Calculated properties

4H-CdTe was studied in PET-MAD-S 1.6 (machine-learned potential), where its lowest ω<sub>opt</sub>(Γ) (< 0 if imaginary) equals 18.72 cm-1.